{"compound": "monoclinic LaYZn2As2O2", "space_group": "P21/m", "system": "(2,2) superlattice", "method": "SevenNet-l3i5 (machine-learned potential)", "ΔH_f [eV per atom]": -1.85}